Relaxed structures from a DFT study of interstitial H near the interface of Al2O3 on Ge(001)

They can include metastable forms and reference structures, such as a clean host or a free molecule. Learned potentials proposed many of the starting structures, and made any amorphous part.

A periodic cell (Al52Ge96H5O90, charge -1), relaxed in r2SCAN:
243
Lattice="11.3521 0 0 0 11.3521 0 0.9681 0.4424 29.8057" pbc="T T T"
O 8.59 8.782 0.115
Ge 5.054 10.601 0.419
Ge 2.128 1.995 0.512
Ge 4.446 4.255 0.462
Ge 7.53 1.445 0.696
Ge 10.645 4.896 0.704
Ge 1.132 6.55 0.784
Ge 7.524 7.469 0.79
Ge 9.936 9.732 0.897
Ge 3.399 0.348 1.898
Ge 6.014 2.957 1.912
Ge 0.344 3.056 1.9
Ge 3.121 5.75 1.949
Ge 5.87 8.802 1.939
Ge 8.892 5.871 2.074
Ge 0.302 8.482 2.061
Ge 8.817 0.082 2.2
Ge 1.799 10.141 3.214
Ge 4.507 7.274 3.318
Ge 10.326 1.581 3.383
Ge 7.383 4.432 3.356
Ge 4.679 1.619 3.504
Ge 1.796 4.323 3.459
Ge 7.36 10.009 3.523
Ge 10.231 7.244 3.603
Ge 0.396 0.15 4.771
Ge 8.835 2.996 4.776
Ge 5.97 5.871 4.769
Ge 3.122 8.699 4.755
Ge 6.016 0.139 4.904
Ge 3.192 2.959 4.904
Ge 0.346 5.759 4.864
Ge 8.802 8.656 4.955
Ge 4.589 4.444 6.249
Ge 1.728 7.259 6.23
Ge 4.548 10.067 6.241
Ge 10.277 10.119 6.241
Ge 1.762 1.532 6.286
Ge 7.448 1.578 6.265
Ge 10.246 4.376 6.254
Ge 7.375 7.214 6.297
Ge 8.862 0.164 7.686
Ge 0.301 2.96 7.67
Ge 5.999 2.999 7.661
Ge 3.152 5.844 7.66
Ge 8.827 5.792 7.674
Ge 0.296 8.655 7.66
Ge 5.959 8.662 7.676
Ge 3.164 11.462 7.694
Ge 4.582 1.557 9.095
Ge 10.255 1.57 9.122
Ge 1.722 4.404 9.081
Ge 7.425 4.382 9.095
Ge 4.551 7.249 9.092
Ge 10.224 7.229 9.105
Ge 1.718 10.059 9.077
Ge 7.402 10.082 9.086
Ge 6.018 0.164 10.537
Ge 3.104 2.939 10.503
Ge 8.813 2.965 10.534
Ge 5.997 5.825 10.457
Ge 11.658 5.813 10.533
Ge 3.107 8.642 10.493
Ge 8.792 8.648 10.524
Ge 11.684 11.49 10.492
Ge 4.568 4.396 11.815
Ge 10.256 4.347 11.949
Ge 7.352 7.212 11.95
Ge 4.515 10.079 11.867
Ge 10.233 10.116 11.876
Ge 1.693 1.52 11.995
Ge 7.441 1.562 12.014
Ge 1.703 7.27 11.966
Ge 5.929 3.036 13.306
Ge 3.176 5.775 13.251
Ge 8.823 5.777 13.324
Ge 5.865 8.663 13.301
Ge 11.618 8.761 13.343
Ge 3.134 11.423 13.387
Ge 8.955 11.513 13.413
Ge 11.552 2.854 13.451
Ge 1.799 4.305 14.628
Ge 7.356 10.086 14.592
Ge 4.638 1.483 14.721
Ge 10.183 7.309 14.682
Ge 7.436 4.325 14.776
Ge 4.458 7.21 14.76
Ge 1.621 10.151 14.914
Ge 10.107 1.635 15.155
Ge 11.75 5.868 15.814
Ge 6.434 0.475 15.972
Ge 6.243 6.057 15.992
Ge 8.539 8.57 16.034
Ge 3.09 2.779 16.101
Ge 2.737 8.349 16.155
Ge 7.881 2.476 16.384
Ge 11.884 0.424 16.576
O 7.457 7.226 16.657
O 1.464 7.044 16.82
H 11.011 5.165 16.966
O 1.734 1.906 17.079
O 6.343 3.134 17.369
O 9.066 9.497 17.388
H 5.938 11.524 17.377
O 3.531 9.131 17.464
O 3.564 3.539 17.631
O 5.754 5.84 17.721
O 8.655 2.295 18.058
O 11.672 10.968 18.085
O 6.42 9.126 18.184
Al 5.203 4.216 18.4
Al 1.774 3.136 18.56
Al 0.942 6.725 18.591
Al 6.542 7.337 18.576
Al 4.732 9.161 18.689
O 1.649 5.058 18.764
Al 6.998 2.376 18.979
O 11.345 3.029 18.977
Al 8.34 9.331 19.009
O 5.757 1.198 19.15
O 1.226 8.299 19.174
O 10.698 6.163 19.31
O 8.094 7.546 19.38
Al 11.645 9.741 19.397
Al 9.805 2.176 19.55
O 4.996 7.662 19.576
O 6.531 3.904 19.737
O 4.306 4.766 19.821
O 10.021 9.098 19.847
O 4.414 10.374 19.93
Al 11.111 4.542 20.036
O 7.677 10.604 20.06
O 2.447 2.983 20.191
Al 5.998 11.25 20.206
Al 2.642 4.906 20.312
O 8.044 1.849 20.352
Al 9.71 7.345 20.363
O 10.2 0.661 20.559
O 9.688 3.699 20.677
O 1.309 10.672 20.693
O 2.852 6.565 21.034
Al 5.551 4.397 21.149
Al 3.051 10.45 21.092
O 0.993 4.928 21.248
Al 4.438 7.447 21.256
Al 8.46 11.631 21.393
Al 11.575 0.44 21.641
Al 8.33 3.087 21.613
O 5.579 6.101 21.686
O 11.046 7.324 21.73
Al 2.671 2.372 21.845
O 8.689 6.745 21.787
Al 1.29 6.582 21.913
O 3.411 0.633 22.001
O 4.485 3.254 22.048
O 3.471 8.959 21.995
O 6.277 11.559 21.959
O 6.252 8.482 22.147
O 0.909 1.909 22.279
O 7.149 4.123 22.365
Al 7.011 6.915 22.37
O 8.762 1.656 22.59
O 8.501 10.313 22.734
Al 4.898 0.593 23.024
Al 9.885 7.182 23.131
Al 6.762 9.806 23.183
O 11.272 10.964 23.179
O 2.498 3.233 23.463
O 1.722 6.628 23.546
Al 4.195 3.402 23.811
H 8.472 7.779 23.784
Al 3.831 9.059 23.751
O 5.085 10.372 23.811
Al 0.842 2.698 24.034
Al 9.815 10.251 24.002
Al 6.979 4.468 24.131
O 6.91 6.298 24.061
O 10.471 8.557 24.139
O 4.801 1.796 24.299
Al 8.842 1.812 24.302
O 10.337 5.817 24.275
O 10.26 2.888 24.433
O 4.383 7.604 24.41
O 7.327 2.684 24.648
O 5.185 4.628 24.579
O 2.586 10.026 24.65
Al 1.06 10.943 24.566
Al 12.097 5.946 24.712
O 7.063 9.171 24.909
O 1.326 1.262 25.048
O 9.037 11.564 25.039
O 0.842 4.247 25.166
Al 7.695 7.477 25.239
Al 5.049 6.335 25.349
Al 9.924 4.411 25.396
O 8.134 4.677 25.659
O 11.261 10.187 25.672
Al 10.856 8.317 25.921
Al 5.186 1.482 26.044
O 12.106 6.989 26.145
O 6.587 0.399 26.25
O 9.121 7.728 26.298
O 3.742 0.58 26.444
Al 7.301 3.235 26.392
Al 6.44 9.988 26.362
Al 3.261 10.15 26.373
O 6.429 6.942 26.479
O 2.808 3.089 26.586
Al 2.147 1.448 26.732
O 3.903 5.891 26.696
Al 8.42 11.696 26.785
O 5.626 3.002 26.866
Al 0.957 3.858 26.936
O 8.511 2.165 27.006
O 2.798 8.522 26.987
O 4.89 9.643 27.043
O 10.474 4.063 27.056
Al 2.265 6.811 27.229
O 1.742 10.991 27.267
O 7.949 9.986 27.381
O 11.985 2.192 27.505
Al 3.602 4.315 27.51
Al 11.3 10.611 27.481
O 10.01 0.425 27.639
O 10.77 8.922 27.676
Al 10.179 2.305 27.794
O 1.886 5.073 27.822
Al 9.032 8.655 27.858
Al 6.452 6.856 28.257
Al 3.944 8.632 28.449
O 6.32 5.219 28.883
O 8.09 7.467 28.866
H 5.549 10.601 28.867
O 2.682 1.373 29.006
O 2.653 7.293 28.964
Al 2.194 11.054 29.018
H 11.043 5.063 29.132
O 5.333 7.828 29.098
O 4.031 3.776 29.346
O 11.824 10.836 29.344
O 9.678 2.637 29.477
O 3.324 9.907 29.511
O 7.363 0.773 29.681

A periodic cell (Al52Ge96H5O90, charge -1), relaxed in r2SCAN:
243
Lattice="11.3521 0 0 0 11.3521 0 0.9681 0.4424 29.8057" pbc="T T T"
O 8.494 8.738 0.08
Ge 4.989 10.621 0.258
Ge 2.091 1.914 0.542
Ge 4.416 4.189 0.458
Ge 7.516 1.441 0.697
Ge 10.544 4.856 0.761
Ge 1.011 6.514 0.825
Ge 7.376 7.495 0.863
Ge 9.861 9.694 0.876
Ge 3.403 0.294 1.934
Ge 5.985 2.927 1.936
Ge 0.298 3.016 1.912
Ge 3.082 5.737 1.898
Ge 5.753 8.891 1.997
Ge 8.8 5.883 2.102
Ge 0.232 8.471 2.09
Ge 8.768 0.053 2.206
Ge 1.751 10.144 3.231
Ge 4.468 7.255 3.32
Ge 10.283 1.549 3.395
Ge 1.76 4.322 3.446
Ge 7.325 4.42 3.385
Ge 4.615 1.623 3.532
Ge 10.164 7.242 3.63
Ge 7.322 9.997 3.559
Ge 0.354 0.136 4.795
Ge 8.797 2.98 4.783
Ge 5.914 5.858 4.792
Ge 3.075 8.681 4.756
Ge 5.979 0.149 4.916
Ge 3.156 2.988 4.924
Ge 0.309 5.756 4.86
Ge 8.769 8.664 4.996
Ge 1.691 7.254 6.238
Ge 4.515 10.058 6.238
Ge 1.732 1.536 6.287
Ge 7.413 1.576 6.282
Ge 4.552 4.449 6.285
Ge 10.216 4.368 6.252
Ge 7.335 7.209 6.309
Ge 10.25 10.117 6.276
Ge 3.143 0.114 7.691
Ge 8.836 0.172 7.703
Ge 0.28 2.964 7.674
Ge 5.976 3.003 7.679
Ge 8.805 5.792 7.675
Ge 3.124 5.86 7.679
Ge 0.279 8.656 7.678
Ge 5.932 8.669 7.684
Ge 4.564 1.556 9.101
Ge 10.241 1.577 9.129
Ge 1.702 4.41 9.087
Ge 7.411 4.386 9.103
Ge 10.208 7.229 9.109
Ge 4.532 7.262 9.104
Ge 1.709 10.064 9.084
Ge 7.383 10.088 9.093
Ge 6.009 0.175 10.544
Ge 3.094 2.95 10.504
Ge 8.81 2.977 10.539
Ge 5.99 5.841 10.458
Ge 11.652 5.824 10.539
Ge 3.104 8.661 10.507
Ge 8.786 8.659 10.523
Ge 11.681 11.502 10.493
Ge 4.563 4.409 11.81
Ge 10.255 4.362 11.95
Ge 7.352 7.229 11.946
Ge 4.515 10.095 11.878
Ge 10.241 10.12 11.874
Ge 1.692 1.533 11.998
Ge 7.443 1.573 12.014
Ge 1.705 7.282 11.972
Ge 5.939 3.063 13.295
Ge 3.186 5.792 13.254
Ge 8.833 5.803 13.314
Ge 5.877 8.682 13.3
Ge 11.634 8.778 13.351
Ge 3.146 11.449 13.392
Ge 8.965 11.517 13.403
Ge 11.562 2.878 13.45
Ge 1.811 4.324 14.634
Ge 7.373 10.097 14.592
Ge 4.664 1.51 14.712
Ge 10.2 7.321 14.682
Ge 7.454 4.351 14.756
Ge 4.487 7.223 14.757
Ge 1.653 10.165 14.921
Ge 10.141 1.628 15.135
Ge 11.769 5.89 15.827
Ge 6.474 0.512 15.95
Ge 6.275 6.078 15.995
Ge 8.565 8.584 16.034
Ge 3.118 2.799 16.091
Ge 2.786 8.369 16.161
Ge 7.962 2.501 16.329
Ge 0.578 0.443 16.57
O 7.502 7.23 16.68
O 1.494 7.07 16.826
H 11.043 5.194 16.992
O 1.784 1.914 17.083
O 6.423 3.243 17.324
H 5.961 11.513 17.329
O 9.11 9.502 17.388
O 3.576 9.112 17.494
O 3.589 3.564 17.631
O 5.756 5.891 17.721
O 8.738 2.37 18.01
O 11.723 11 18.088
O 6.462 9.137 18.18
Al 5.248 4.248 18.373
Al 1.85 3.153 18.563
Al 1.001 6.774 18.591
Al 6.594 7.356 18.577
Al 4.781 9.169 18.715
O 1.689 5.099 18.81
Al 7.091 2.479 18.914
O 5.815 1.323 19.017
O 11.421 3.068 18.962
Al 8.364 9.374 18.999
O 1.28 8.336 19.201
O 10.761 6.222 19.33
O 8.142 7.581 19.413
Al 11.706 9.789 19.401
Al 9.88 2.22 19.528
O 5.067 7.688 19.626
O 6.608 3.984 19.71
O 4.354 4.759 19.815
O 10.07 9.159 19.849
O 4.471 10.442 19.907
Al 11.217 4.589 20.017
O 7.685 10.675 19.999
Al 6.02 11.389 20.087
O 2.483 3.011 20.222
O 8.131 1.951 20.295
Al 2.706 4.931 20.338
Al 9.797 7.43 20.343
O 10.24 0.707 20.54
O 9.794 3.762 20.675
O 1.36 10.701 20.713
Al 5.606 4.401 21.115
O 2.971 6.563 21.11
Al 3.116 10.483 21.101
O 1.063 4.97 21.281
Al 4.543 7.492 21.331
Al 8.367 0.375 21.368
Al 11.575 0.434 21.646
Al 8.431 3.147 21.589
O 5.644 6.073 21.706
O 11.185 7.386 21.748
O 6.38 0.566 21.75
O 8.81 6.899 21.826
Al 2.695 2.369 21.862
Al 1.413 6.608 21.95
O 3.482 0.688 21.96
O 3.54 8.996 22.003
O 4.588 3.261 22.056
O 6.323 8.415 22.096
O 0.952 1.872 22.337
Al 7.103 6.857 22.277
O 7.292 4.224 22.351
O 8.82 1.703 22.565
O 8.435 10.354 22.69
Al 5.043 0.736 22.876
Al 10.056 7.077 23.079
Al 6.827 9.688 23.172
O 11.233 10.877 23.152
O 2.572 3.24 23.484
O 5.241 10.447 23.497
O 1.718 6.649 23.613
Al 4.293 3.445 23.8
Al 3.961 9.142 23.777
O 7.407 6.396 23.98
Al 9.734 10.245 23.97
Al 0.904 2.665 24.068
Al 7.115 4.546 24.12
O 4.469 7.544 24.219
O 9.961 8.443 24.19
O 4.842 1.811 24.274
Al 8.861 1.824 24.281
O 10.386 5.776 24.286
O 10.288 2.878 24.455
O 5.309 4.75 24.512
Al 1.04 10.878 24.539
O 7.37 2.739 24.606
O 2.575 10.002 24.588
Al 12.139 5.891 24.765
O 7.119 9.051 24.869
O 9.005 11.558 24.997
O 1.317 1.193 25.06
O 0.887 4.203 25.208
Al 9.931 4.374 25.432
Al 4.882 6.344 25.37
Al 7.649 7.409 25.413
H 4.758 9.626 25.47
O 11.221 10.039 25.586
O 8.145 4.69 25.719
Al 5.161 1.443 26.007
Al 10.713 8.236 25.961
O 12.066 6.991 26.163
O 6.531 11.673 26.181
Al 6.316 9.911 26.29
Al 3.34 10.078 26.301
Al 7.283 3.219 26.372
O 9.05 7.582 26.447
O 3.747 0.507 26.453
O 6.279 6.926 26.486
O 2.776 3.01 26.645
O 3.778 5.807 26.653
Al 8.358 11.636 26.74
Al 2.132 1.358 26.769
O 5.607 2.964 26.801
O 3.026 8.425 26.949
O 8.472 2.113 26.971
Al 0.943 3.776 26.982
O 10.471 4.006 27.072
O 1.729 10.875 27.248
Al 2.205 6.776 27.257
O 7.887 9.923 27.302
Al 11.267 10.551 27.442
O 11.947 2.099 27.499
Al 3.537 4.256 27.565
O 5.049 9.714 27.609
O 9.969 11.709 27.563
O 10.689 8.894 27.665
Al 10.141 2.228 27.784
O 1.841 5.025 27.862
Al 8.954 8.651 27.97
Al 6.333 6.775 28.305
H 5.331 10.307 28.372
Al 3.804 8.537 28.612
O 6.282 5.105 28.837
O 7.901 7.495 28.922
O 2.636 1.301 29.007
O 2.353 7.38 28.957
Al 2.127 10.989 29.03
H 10.986 5.059 29.165
O 5.08 7.528 29.182
O 3.99 3.71 29.347
O 11.748 10.788 29.307
O 9.683 2.589 29.462
O 7.364 0.802 29.65
O 3.22 9.85 29.615

A periodic cell (Al52Ge96H5O90, charge +1), relaxed in r2SCAN:
243
Lattice="11.3521 0 0 0 11.3521 0 0.9681 0.4424 29.8057" pbc="T T T"
O 8.501 8.748 0.064
Ge 5.001 10.595 0.42
Ge 2.063 1.984 0.461
Ge 4.358 4.23 0.464
Ge 7.47 1.425 0.674
Ge 10.444 4.796 0.742
Ge 0.872 6.466 0.947
Ge 7.448 7.474 0.866
Ge 9.841 9.715 0.883
Ge 3.308 0.336 1.875
Ge 0.256 3.002 1.884
Ge 5.977 2.968 1.894
Ge 3.001 5.723 1.945
Ge 5.797 8.818 1.989
Ge 0.16 8.477 2.146
Ge 8.729 0.062 2.198
Ge 8.79 5.856 2.152
Ge 1.722 10.128 3.232
Ge 4.413 7.253 3.319
Ge 10.253 1.542 3.385
Ge 7.288 4.417 3.402
Ge 4.601 1.622 3.468
Ge 1.695 4.286 3.459
Ge 7.29 10.014 3.559
Ge 10.111 7.239 3.679
Ge 0.327 0.135 4.786
Ge 8.774 2.977 4.781
Ge 5.873 5.858 4.79
Ge 3.048 8.686 4.764
Ge 5.936 0.158 4.901
Ge 3.123 2.948 4.896
Ge 0.273 5.749 4.878
Ge 8.704 8.66 5.012
Ge 1.666 7.245 6.239
Ge 4.485 10.063 6.236
Ge 1.701 1.522 6.285
Ge 7.386 1.57 6.271
Ge 4.511 4.429 6.261
Ge 10.182 4.358 6.261
Ge 7.286 7.198 6.321
Ge 10.217 10.11 6.262
Ge 8.807 0.163 7.692
Ge 0.252 2.955 7.671
Ge 5.945 2.997 7.664
Ge 3.093 5.838 7.669
Ge 8.77 5.784 7.675
Ge 11.596 8.647 7.668
Ge 5.893 8.666 7.685
Ge 3.109 11.457 7.691
Ge 4.536 1.547 9.091
Ge 10.213 1.564 9.12
Ge 1.674 4.397 9.083
Ge 7.378 4.374 9.097
Ge 4.5 7.245 9.095
Ge 10.178 7.218 9.102
Ge 1.674 10.053 9.078
Ge 7.357 10.075 9.085
Ge 5.984 0.164 10.53
Ge 3.068 2.937 10.495
Ge 8.782 2.962 10.527
Ge 5.961 5.83 10.451
Ge 11.623 5.813 10.528
Ge 3.071 8.644 10.493
Ge 8.759 8.647 10.516
Ge 11.649 11.49 10.489
Ge 4.538 4.393 11.8
Ge 10.231 4.343 11.935
Ge 7.329 7.213 11.938
Ge 4.491 10.078 11.859
Ge 10.208 10.108 11.869
Ge 1.667 1.52 11.989
Ge 7.418 1.557 12.002
Ge 1.677 7.269 11.96
Ge 3.155 5.774 13.236
Ge 5.918 3.045 13.281
Ge 8.81 5.778 13.299
Ge 5.855 8.669 13.287
Ge 11.607 8.764 13.335
Ge 11.539 2.867 13.442
Ge 3.126 11.435 13.374
Ge 8.933 11.504 13.399
Ge 1.79 4.312 14.628
Ge 7.343 10.081 14.593
Ge 4.648 1.492 14.696
Ge 7.441 4.318 14.744
Ge 4.466 7.197 14.73
Ge 10.185 7.291 14.657
Ge 1.633 10.15 14.896
Ge 10.123 1.613 15.126
Ge 11.755 5.88 15.825
Ge 6.447 0.498 15.954
Ge 6.254 6.045 15.965
Ge 8.563 8.559 15.999
Ge 3.113 2.792 16.075
Ge 2.775 8.356 16.122
Ge 7.948 2.471 16.332
Ge 0.573 0.434 16.544
O 7.472 7.22 16.657
O 1.488 7.065 16.813
H 11.033 5.198 17.001
O 1.782 1.898 17.062
O 6.395 3.154 17.345
H 5.918 11.524 17.338
O 3.596 9.119 17.43
O 9.149 9.457 17.351
O 3.586 3.548 17.624
O 5.773 5.843 17.698
O 8.731 2.337 18.017
O 11.721 10.998 18.068
O 6.507 9.146 18.165
Al 5.26 4.217 18.376
Al 1.862 3.134 18.539
Al 6.635 7.333 18.502
Al 1.02 6.772 18.58
Al 4.809 9.159 18.635
O 1.7 5.095 18.808
Al 7.081 2.427 18.935
O 11.435 3.065 18.944
Al 8.391 9.35 18.951
O 5.806 1.289 19.16
O 1.317 8.335 19.192
O 10.789 6.222 19.347
O 8.162 7.563 19.38
Al 11.722 9.779 19.363
Al 9.895 2.227 19.493
O 5.084 7.662 19.53
O 6.638 3.958 19.705
O 4.382 4.736 19.832
O 10.096 9.146 19.828
O 4.491 10.379 19.879
Al 11.243 4.579 20.011
O 7.753 10.653 19.98
Al 6.067 11.282 20.115
O 2.493 2.993 20.199
O 8.139 1.899 20.305
Al 2.725 4.911 20.315
Al 9.807 7.429 20.322
O 10.288 0.704 20.527
O 9.805 3.745 20.653
O 1.369 10.699 20.678
Al 3.114 10.473 21.019
Al 5.653 4.371 21.127
O 2.993 6.566 21.081
Al 4.574 7.475 21.211
Al 8.558 0.332 21.293
O 1.093 4.95 21.286
Al 11.629 0.44 21.64
Al 8.442 3.13 21.569
O 5.667 6.087 21.681
Al 2.737 2.356 21.833
O 8.812 6.982 21.815
O 11.236 7.364 21.791
Al 1.45 6.576 21.947
O 6.355 11.548 21.883
O 3.479 0.627 21.961
O 4.643 3.128 22.002
O 3.519 9.002 21.983
O 6.231 8.46 22.088
O 0.998 1.869 22.339
O 7.298 4.2 22.324
Al 7.098 6.927 22.264
O 8.838 1.678 22.54
O 8.549 10.341 22.612
Al 4.994 0.689 22.922
Al 6.818 9.866 22.984
Al 10.054 7.103 23.075
O 11.282 10.918 23.171
O 2.611 3.261 23.435
O 1.906 6.582 23.616
Al 4.337 3.424 23.743
Al 3.867 9.275 23.695
O 5.196 10.438 23.726
O 7.428 6.425 23.937
Al 9.762 10.257 23.949
Al 0.961 2.71 24.063
Al 7.054 4.581 24.086
H 3.302 7.078 24.141
Al 8.905 1.837 24.244
O 10.048 8.473 24.182
O 4.814 1.771 24.296
O 10.463 5.803 24.26
O 10.328 2.903 24.417
O 5.348 4.593 24.459
O 4.076 7.664 24.462
O 7.412 2.715 24.616
Al 1.047 10.983 24.579
O 7.237 9.101 24.696
O 2.596 10.079 24.667
Al 0.852 5.913 24.768
O 9.023 11.577 24.99
O 1.395 1.275 25.114
O 0.946 4.231 25.222
Al 9.953 4.398 25.391
Al 7.631 7.434 25.359
O 11.25 10.094 25.602
O 8.16 4.734 25.672
Al 10.73 8.269 25.933
Al 5.188 1.465 26.003
O 12.119 7.073 26.113
Al 6.553 10.003 26.077
O 6.588 0.408 26.191
Al 4.525 7.545 26.227
Al 7.33 3.271 26.32
O 4.932 9.426 26.266
O 9.046 7.617 26.401
Al 3.278 10.18 26.371
O 3.792 0.566 26.561
O 6.298 7.172 26.554
O 5.6 3.06 26.822
O 2.866 3.174 26.76
Al 8.413 11.721 26.753
Al 2.204 1.498 26.866
O 3.787 5.964 26.894
O 8.448 2.168 27.043
Al 0.984 3.858 27.024
O 10.456 4.003 27.029
O 3.028 8.391 27.073
O 7.933 9.968 27.261
O 1.748 10.882 27.268
Al 4.173 4.188 27.362
Al 2.063 6.674 27.423
Al 11.27 10.576 27.43
O 10.016 0.427 27.546
O 11.991 2.173 27.532
O 10.697 8.914 27.649
Al 10.167 2.299 27.782
Al 8.966 8.652 27.933
O 1.508 5.154 28.003
Al 6.366 6.888 28.322
O 6.022 5.212 28.722
Al 3.579 8.5 28.839
O 2.646 1.348 28.928
O 7.951 7.475 28.932
H 5.532 10.509 28.875
O 5.132 7.852 29.003
Al 2.084 11.067 29.041
O 2.204 7.427 29.085
H 10.808 5.064 29.174
O 4.068 3.677 29.325
O 11.729 10.817 29.314
O 9.66 2.575 29.471
O 7.302 0.754 29.637
O 3.223 9.969 29.622
